WSSe (space group P-3m1), biaxially strained by -1.6% in the (0001) plane by LDA → energy relative to the unstrained structure 8.596 meV/atom, half-trace of the in-plane stress tensor (compression negative) -4.689 GPa